Compound  System  Theory  Remark  Result
Si(100)-(2×1):Cl with Cl–Si–Si–Cl dimers  I atom (in H2ISi; bonded to Si) of reacted SiH2I2 (split into ClH2ISi (with Cl from the slab, with no bond to the surface) and I (on Si)), coverage 0.85 per nm²  HSE06 ΔSCF on r2SCAN+rVV10 geometries  its lab check passed, but had no case like this; other products may be lower  iodine 3d5/2 ionisation energy referred to the adsorbate-free surface's vacuum level after calibration against a single measured line 625.92 eV
clean Cu(111) surface  I atom (in H2ISi; bonded to Si, and to 3 Cu of the surface) of reacted SiH2I2 (split into H2ISi (on Cu) and I (on Cu)), coverage 1.14 per nm²  PBEsol ΔSCF on r2SCAN+rVV10 geometries  its lab check passed, but had no case like this; other products may be lower  EB(I 3d5/2) (EF = 0, calibrated to one experimental line) 619.84 eV
fluorinated monoclinic HfO2(-111), with 18.3 F per nm²  I atom (bonded to Hf of the surface) of reacted HfI4 (split into HfI3 (on F) and I (on Hf)), coverage 0.76 per nm²  r2SCAN ΔSCF on r2SCAN+rVV10 geometries  its lab check passed, but had no case like this; the surface is metastable, as it has a lower form; other products may be lower  iodine 3d5/2 ionisation energy referred to the adsorbate-free surface's vacuum level after calibration against a single measured line 625.16 eV
clean Ru(0001) surface  I atom (bonded to 3 Ru of the surface) of reacted TiI4 (split into I3Ti (on Ru) and I (on Ru)), coverage 0.99 per nm²  r2SCAN ΔSCF on r2SCAN+rVV10 geometries  its lab check passed, but had no case like this; other products may be lower  EB(I 3d5/2) (EF = 0, calibrated to one experimental line) 620.02 eV